First-principles data

GGA-PBEsol run on GePbS₄Sr [Ama2] finished: total magnetic moment per atom = 0.00 μB/atom
GGA-PBEsol run on B₂H₈K₇Rb₂ [I-4m2] finished: formation energy from the elements = -0.24 eV/atom
r²SCAN+rVV10 run on 1T-S₂Zr [P-3m1] finished: density = 3.76 g/cm3, formation energy with respect to competing phases = -55 meV per atom, energy of cohesion = 5.82 eV/atom [measured: density = 3.87 g/cm³ (hexagonal), cohesive energy = 5.98 eV per atom (heats of formation)]
r²SCAN+rVV10 run on BaF₄Mg [Cmc2₁] finished: static dielectric constant = 9.9 [measured: BaF4Mg (Cmc21): static permittivity = 10 (film)]
r²SCAN run on AsRuTe [P2₁/c] finished: V/N = 19.9 A^3/atom
GGA-PBEsol run on CNbTiTl [P-6m2] finished: V/N = 15.2 A^3/atom
r²SCAN run on CsMoAsO6 [Pnma] finished: calculated Kane energy parameter of the lowest vertical band-to-band transition = 0.28 eV
r²SCAN run on SSb₂Tl₂ [P31m] finished: high-frequency dielectric constant ε_∞ = 14.87
r²SCAN+rVV10, for the best-conducting or the mean polarisation run on Br₂NSc₂ [P-3m1] finished: photon energy at which the imaginary part of the interband dielectric function reaches 1 (highest-conductivity polarization or polarization average) = 0.92 eV, lowest plasmon energy (best-conducting or mean polarization) = 1.72 eV
r²SCAN+rVV10 run on Na₂Sb₂SrZn [Pmc2₁] finished: density = 4.45 g/cm3, formation energy with respect to competing phases = -9 meV per atom, energy of cohesion = 2.64 eV/atom
HSE06+D3 run on LaSI [R-3m] finished: calculated VBM–CBM gap = 3.39 eV
r²SCAN run on Au₂Hf [I4/mmm] finished: width of the spectral range with hyperbolic behavior = 0.00 eV, CIE 1976 a,b chroma = 6, CIE L* = 74, a* = -3, CIELAB b* = -5, minimum plasma energy over polarizations = 2.83 eV
r²SCAN+rVV10 run on La4PoO4Se [P4/mmm] finished: density = 6.97 g/cm3, formation energy with respect to competing phases = 7 meV per atom, energy of cohesion = 6.67 eV/atom
HSE run on stibnite (S₃Sb₂) [Pnma] finished: calculated min. direct gap = 2.04 eV, calculated SOC-corrected band gap = 1.84 eV [measured: smallest direct gap = 1.72 eV (single crystal, optical absorption), band gap = 1.72 eV (stibnite)]
rev-vdW-DF2 run on HgF [I4/mmm] finished: density = 9.58 g/cm3, formation energy with respect to competing phases = -141 meV per atom [measured: density = 8.73 g/cm³ (288 K)]
r²SCAN run on Nb₂Te [P4/nmm] finished: solar absorptance of a flat surface = 46 %, daylight transmittance at a film thickness of 200 nm = 0.0 %, reflectivity R(λ = 633 nm) = 55 %, localized surface plasmon resonance quality factor −ε_1/ε_2 at 633 nm = 0.00, ΔR between polarizations at 633 nm = 8 points
r²SCAN run on CN₃Ta₂Ti₂ [R-3m] finished: V/N = 10.2 A^3/atom
r²SCAN run on Cl₅CuPdRb₂ [P4/mmm] finished: electron band mass = 0.54 m0
BSE on r²SCAN run on NH3F [R-3m] finished: linear dichroism at the N 1s absorption edge = 16.563 Mb, redshift of the first nitrogen K-edge peak from the conduction band onset by the Bethe-Salpeter equation = 4.9 eV
evGW0 run on Li2CdBr4 [I-42m] finished: calculated VBM–CBM gap = 6.28 eV
HSE run on Na5CuPoO2 [P4/mmm] finished: calculated VBM–CBM gap = 2.16 eV
r²SCAN+rVV10 run on Ga₃Pd₂Sr [P6/mmm] finished: formation energy from the elements = -0.65 eV/atom
HSE run on K(NH3)2NH2 [C2221] finished: calculated VBM–CBM gap = 4.01 eV
DD-r²SCANH with spin-orbit coupling run on BrCl₂Cs [R-3m] finished: excess of the smallest direct bandgap over the fundamental bandgap at the DD-r2SCANH level = 0.23 eV
r²SCAN+rVV10 run on Hg₉O [R-3m] finished: density = 12.75 g/cm3, formation energy with respect to competing phases = 47 meV per atom, energy of cohesion = 1.00 eV/atom, density of states at the Fermi level = 0.24 per eV per atom
rev-vdW-DF2 run on Cs2RbCl2 [R-3m] finished: formation energy from the elements = -1.67 eV/atom
r²SCAN run on CoLi₃N₂ [Immm] finished: density = 3.30 g/cm3, energy of cohesion = 3.51 eV/atom
r²SCAN run on B₄NbSc [Immm] finished: formation energy from the elements = -0.95 eV/atom
r²SCAN run on YAu2 [I4/mmm] finished: V/N = 20.9 A^3/atom
HSE run on TlBa2NbO6 [Fm-3m] finished: calculated VBM–CBM gap = 3.82 eV
r²SCAN run on AlLi₄Mg₂Si [P-4m2] finished: smallest principal plasma frequency = 3.71 eV, highest Drude plasma frequency along any direction = 4.55 eV, rms Fermi velocity = 8.16 10⁵ m/s, ρλ = 22.6 10⁻¹⁶ Ω m², best-axis resistivity scaling figure of merit ρ_0 × λ = 20.9 10⁻¹⁶ Ω m², highest ρλ among the transport axes = 27.3 10⁻¹⁶ Ω m²
GGA-PBEsol run on BaNbO₆Ta [P-3] finished: total magnetic moment per atom = 0.00 μB/atom